{"compound": "rhombohedral Fe3Mg2Sb", "space_group": "R-3m", "method": "r²SCAN", "Fe-projected spin moment magnitude from a calculation with spin-orbit coupling [Bohr magnetons]": 2.69}
{"compound": "monoclinic Zn4AuCu", "space_group": "C2/m", "method": "r²SCAN", "EFG tensor eigenvalue Vzz for Cu [×10²¹ V/m²]": -1.90, "(Vxx − Vyy)/Vzz at the Cu site": 0.86, "magnitude of the Cu quadrupole coupling constant [MHz]": 10.1, "highest nuclear quadrupole resonance frequency of copper [MHz]": 5.65}